Computed values

We ran PBE on LuNiC2 (space group Amm2) and found that its D_calc is 9.20 g/cc, its E_compound − E_competing phases is -3 meV/atom, its energy of cohesion is 6.47 eV atom⁻¹ and its total DOS at the Fermi energy is 0.26 per eV per atom. We ran r2SCAN+U on K₃FeO₄ (space group Pnma) and found that its largest atomic magnetic moment is 2.31 μ_B, its magnetization is 0.26 T and its energetic preference for ferromagnetism over the lowest-lying alternative ordering is 2 meV per magnetic atom. We ran harmonic phonons (r2SCAN+U, with PBE+U's Born charges) on calcite-type CrBO₃ and found that its minimum Γ-point optical phonon frequency using r2SCAN with a Hubbard U correction (imaginary modes negative) is 274 cm-1, its ω_max(Γ) (r2SCAN+U, no LO-TO splitting) is 1263 cm-1, its lowest phonon frequency at cell-doubling wave vectors (r2SCAN+U, negative if imaginary) is 179 cm-1, its imaginary soft-mode frequency from r2SCAN with a Hubbard U correction (most negative value, 0 if none) is 0 cm-1, its maximum phonon frequency (r2SCAN+U) is 1363 cm-1 and its average vibrational frequency from r2SCAN with a Hubbard U correction is 578 cm-1. When Mn₅Br₄Cl₈ (space group P1) is calculated with r2SCAN+rVV10, the largest atomic magnetic moment is 4.36 μ_B, the magnetization is 0.37 T and the energetic preference for ferromagnetism over the lowest-lying alternative ordering is -1 meV per magnetic atom.